Simulation summary

We ran SG4 on KNa<sub>2</sub>GaH<sub>6</sub> [Fm-3m] and found that its electron effective mass is 0.35 m_e.
We ran HSE on the (010) surface of NiBi3 [Pnma] (8.2 Å film) (remark: doubtful: it includes the strain energy of another functional's geometry) and found that its surface energy is 0.48 J/m2.
We ran mBEEF on ThOs2 [Fd-3m] and found that its density of states within about 0.4 eV of the Fermi level is 0.895 states/eV per atom.
We ran HSE on a (010)-cut slab of TiRu<sub>3</sub>Al<sub>2</sub> (slab thickness ca. 13 Å, Miller indices {110} in the underlying cubic lattice, Ge substitution at the outermost Al positions) and found that its calculated band gap is 0.00 eV.
We ran rigid-ion Morse (force field) on Zr3SnO8 [I-42m] (remark: doubtful: the cell and its end members may not have kept one structure) and found that its energy of mixing from ZrO2 and SnO2 in the P42/nmc structure is 20.48 meV/atom.
When the (001) surface of SnSSe [F-43m] (10.6 Å film) is calculated with GGA-PBEsol, the electron affinity is 5.32 eV.
When a chromium substitutional on zinc (CrZn) in wurtzite ZnS [P6<sub>3</sub>mc] (doped with 25% chromium) is calculated with MS1, the net spin moment of the cell is 4 μB and the largest spin moment on one atom is 3.679 μB.
We ran HSE on In<sub>3</sub>Ga<sub>4</sub>AlAs<sub>8</sub> [Pm] and found that its volume is 24.9 Å³/atom.
When a (101)-cut slab of Sc<sub>3</sub>PdGa<sub>2</sub> (slab thickness ca. 9 Å, Miller indices {310} in the underlying cubic lattice, In substitution at the outermost Ga positions) is calculated with HSE, the density of states within about 0.2 eV of the Fermi level is 0.575 states/eV per atom.
When a hafnium substitutional on calcium (HfCa) in CaMgSb [I4/mmm] (sublattice concentration 1/18) is calculated with HSE12s, the density of states within about 0.4 eV of the Fermi level is 0.187 states/eV per atom.
We ran r²SCAN on an arsenic substitutional on selenium (AsSe) (site 8 of 8) in Pb<sub>5</sub>Zn<sub>5</sub>Se<sub>8</sub>Te<sub>2</sub> [P1] (sublattice concentration 1/16) and found that its lattice constant a is 4.159 Å, its lattice constant b is 10.17 Å, its lattice constant c is 15.38 Å, its mean distance from the doped site to its 2 nearest neighbours is 2.401 Å and its change in volume per atom is -0.620 %.
We ran r²SCAN on MoGaO<sub>3</sub> [C2/c] (remark: not the ground state) and found that its volume is 12.9 Å³/atom.
When a (10-10)-oriented CaMgAl surface [P-62m] (6.8 Å thick) is calculated with MACE-MPA-0 (machine-learned potential), the surface energy is 0.80 J/m2.
We ran N12 on a (110)-oriented Y<sub>2</sub>PdGa surface [P4/mmm] (12.4 Å thick) (remark: doubtful: it includes the strain energy of another functional's geometry) and found that its surface energy is 1.24 J/m2.
When a neutral Ti vacancy (13-fold site) in Ti6NiBi2 [P31m] (27-atom cell, from the pure elements) is calculated with LDA (remark: doubtful: it includes the strain energy of another functional's geometry), the formation energy is 1.94 eV.
When a (100)-oriented TaWAu surface [P4/nmm] (4.9 Å thick) is calculated with PET-OMAD-S (machine-learned potential), the surface energy is 2.83 J/m2.
When a (11-20)-cut slab of LaTaSi<sub>3</sub> (slab thickness of about 9 Å, indexed in the ordered cell, Si atoms nearest the surface replaced with Ge) is calculated with rev-vdW-DF2, the density of states within about 0.2 eV of the Fermi level is 0.620 states/eV per atom.
We ran PET-MAD-S 1.6 (machine-learned potential) on V<sub>3</sub>Cu [Cmmm] and found that its shear modulus (Hill average) is 44.52 GPa, its Young's modulus (Hill average) is 122.0 GPa, its Poisson's ratio (Hill average) is 0.370, its longitudinal speed of sound in a polycrystal is 5.549 km/s, its transverse speed of sound in a polycrystal is 2.519 km/s and its elastic Debye temperature is 361.4 K.
We ran SevenNet-0 (machine-learned potential) on the (010) surface of Cd2HgO3 [Imm2] (10.8 Å film) and found that its surface energy is 0.60 J/m2.
When a scandium substitutional on manganese (ScMn) in MnAl [P4/mmm] (sublattice concentration 1/16) is calculated with MACE-MPA-0 (machine-learned potential), the substitution energy is 0.60 eV.
When the (11-20) surface of Ge2HfTiO6 [R3m] (5.6 Å film) is calculated with HISS, the calculated band gap is 4.30 eV.
When a (10-10)-oriented Zr<sub>2</sub>Ge surface [P-62m] (12.8 Å thick) is calculated with HSE, the work function is 3.60 eV.
We ran GGA-PBEsol on Ag<sub>2</sub>HgSiSe<sub>3</sub>Te [Cm] and found that its calculated band gap is 0.00 eV.
When a chlorine substitutional on oxygen (ClO) (site 2 of 2) in TiSn<sub>2</sub>O<sub>6</sub> [P4<sub>2</sub>/mnm] (sublattice concentration 1/24) is calculated with SOGGA11 (remark: doubtful: it includes the strain energy of another functional's geometry), the substitution energy is 3.62 eV.